DFT results

| Crystal | Space group | Theory | Result |
|---|---|---|---|
| La4Y3MgTe8 | R-3m | r2SCAN+rVV10 | minimum Mg–Te interatomic distance 2.98 Å; minimum Y–Te interatomic distance 3.07 Å; minimum La–Te interatomic distance 3.22 Å |
| tetragonal AgLi2KI4 | I-42m, No. 121 | r2SCAN+rVV10 | minimum Ag–I interatomic distance 2.82 Å; minimum Li–I interatomic distance 2.85 Å; minimum K–I interatomic distance 3.46 Å |
| trigonal MgGd6Si2S14 | P3, No. 143 | r2SCAN | minimum Si–S interatomic distance 2.09 Å; minimum Mg–S interatomic distance 2.57 Å; minimum Gd–S interatomic distance 2.77 Å |
| CsCo2ScCl8 | C2/m | r2SCAN+U+rVV10 | minimum Co–Cl interatomic distance 2.21 Å; minimum Sc–Cl interatomic distance 2.47 Å; minimum Cs–Cl interatomic distance 3.49 Å |
| monoclinic Cu2RbFrPo2 | Cm, No. 8 | r2SCAN+rVV10 | NN Cu–Cu separation 2.52 Å; minimum Cu–Po interatomic distance 2.68 Å; minimum Rb–Cu interatomic distance 3.34 Å; minimum Fr–Cu interatomic distance 3.38 Å |
| CaMgPtIn | Amm2 | r2SCAN | minimum Mg–Pt interatomic distance 2.74 Å; minimum Pt–In interatomic distance 2.80 Å; minimum Ca–Pt interatomic distance 2.93 Å |
| cubic AlIn2NaF6 | Fm-3m, No. 225 | r2SCAN | minimum Al–F interatomic distance 1.82 Å; minimum Na–F interatomic distance 2.33 Å; minimum In–F interatomic distance 2.95 Å |
| cubic Fe4TaHf | F-43m, No. 216 | r2SCAN | NN Fe–Fe separation 2.45 Å; minimum Hf–Fe interatomic distance 2.88 Å; minimum Ta–Fe interatomic distance 2.88 Å |
| rhombohedral RhNi8Sc3 | R3m, No. 160 | r2SCAN | NN Ni–Ni separation 2.36 Å; minimum Sc–Ni interatomic distance 2.67 Å; minimum Ni–Rh interatomic distance 2.72 Å |
| CaFeO2Br | C2/m | r2SCAN+U | minimum Fe–O interatomic distance 1.90 Å; minimum Ca–O interatomic distance 2.29 Å; minimum Ca–Br interatomic distance 3.02 Å |
| tetragonal TcTlCsF6 | P4_2nm, No. 102 | r2SCAN | minimum Tc–F interatomic distance 1.94 Å; minimum Tl–F interatomic distance 2.74 Å; minimum Cs–F interatomic distance 2.83 Å |
| MgNiP2O7 | P-1 | r2SCAN+U | minimum P–O interatomic distance 1.50 Å; minimum Ni–O interatomic distance 1.99 Å; minimum Mg–O interatomic distance 2.03 Å |
| triclinic C11H10CdN2O5 | P-1, No. 2 | r2SCAN+rVV10 | minimum N–Cd interatomic distance 2.22 Å |
| orthorhombic NiMgSi2O6 | Pbca, No. 61 | r2SCAN+U | minimum Si–O interatomic distance 1.59 Å; minimum Ni–O interatomic distance 1.99 Å; minimum Mg–O interatomic distance 2.01 Å |
| AgMg(SeO3)2 | C2/m | r2SCAN | minimum Se–O interatomic distance 1.64 Å; minimum Mg–O interatomic distance 2.02 Å; minimum Ag–O interatomic distance 2.15 Å |
| monoclinic YLa2Na3S6 | C2/m, No. 12 | r2SCAN | minimum Y–S interatomic distance 2.77 Å; minimum La–S interatomic distance 2.88 Å; minimum Na–S interatomic distance 2.93 Å |
| monoclinic SrFe2(PO4)2·2H2O | C2/m, No. 12 | r2SCAN+U | minimum H–O interatomic distance 0.97 Å; minimum P–O interatomic distance 1.52 Å; minimum Fe–O interatomic distance 2.07 Å; minimum Sr–O interatomic distance 2.60 Å |
| Mn4CoAl5 | P4/mmm | r2SCAN | minimum Co–Al interatomic distance 2.44 Å; minimum Mn–Al interatomic distance 2.65 Å |
| Sb3O7 | Imma | r2SCAN | minimum Sb–O interatomic distance 1.91 Å |
| La5Ir2Ge | I4/mcm | r2SCAN | minimum La–Ir interatomic distance 2.95 Å; minimum La–Ge interatomic distance 3.38 Å |
| NaTcH2Cl8 | C2/m | r2SCAN+rVV10 | minimum H–Cl interatomic distance 1.30 Å; minimum Tc–Cl interatomic distance 2.30 Å; minimum Na–Cl interatomic distance 2.77 Å |
| trigonal NbTaCAs | P-3m1, No. 164 | r2SCAN | minimum Ta–C interatomic distance 2.22 Å; minimum Nb–C interatomic distance 2.23 Å; minimum Ta–As interatomic distance 2.66 Å |
| cubic FeCrNbTa | F-43m, No. 216 | r2SCAN | minimum Nb–Cr interatomic distance 2.65 Å; minimum Ta–Cr interatomic distance 2.65 Å; minimum Ta–Fe interatomic distance 2.65 Å |
| monoclinic CeCs4F7 | C2/m, No. 12 | r2SCAN+U | minimum Ce–F interatomic distance 2.26 Å; minimum Cs–F interatomic distance 2.87 Å |